DFT results

Nb5Si3 in P63/mcm by SCAN+rVV10 -> mean density of states in a window of roughly ±0.4 eV centred on EF 0.654 states/eV per atom
(100) AlAs3BGa surface in Imm2, slab thickness = 3.8 Å by HISS -> computed Eg (direct) 2.342 eV
(100) Co2Sc2Zn surface in Immm, slab thickness = 11.8 Å by vdW-DF2 -> mean density of states in a window of roughly ±0.2 eV centred on EF 0.741 states/eV per atom
AgCaSe4SrY in P2/m by HSE06 hybrid DFT -> volume 26.3 A^3/atom
(001) BaGaPd surface in P213, slab thickness = 10.2 Å by r2SCAN+SOC -> mean density of states in a window of roughly ±0.2 eV centred on EF 0.495 states/eV per atom
SrIn2I4 in C2/m, (110) surface, 13.3 Å film by r2SCAN-L -> EA 2.59 eV
HNbS2, selenium atom occupying a sulfur lattice site (Se(S)) in a sheet, substitution level 1/18 by r2SCAN meta-GGA -> substitution energy 0.24 eV
HfMgZn, film with its surfaces parallel to the (100) planes, ca. 8 Å thick, outermost magnesium exchanged for indium by HSE12s (remark: doubtful: this k-mesh is coarse for a metal) -> WF 4.01 eV
UAsTe in P4/nmm, (100) surface, 6.1 Å film by SCAN+rVV10 (remark: doubtful: the cells may be in different spin or electronic states, so their differences needn't come from the stated change) -> WF 4.12 eV
(11-20) Ga4InP5 surface in R3m, slab thickness = 3.9 Å by r2SCAN meta-GGA -> E_vac − E_VBM 5.81 eV
(001) pseudobrookite O5Sc2Ti surface, slab thickness = 15.0 Å by HSE06 hybrid DFT -> surface energy 1.16 J/m2
Co4NiPd3 in P-6m2 by PET-OMat-S (machine-learned potential) -> elastic stiffness c44 62.81 GPa, frequency of the highest optical mode at Γ in the computed cell 282.1 cm^-1, mixing energy relative to CoNi and CoPd in the P-6m2 structure 11.70 meV/atom, νH 0.320, longitudinal sound speed in the polycrystalline material 5.189 km s⁻¹, vt (polycrystal) 2.668 km s⁻¹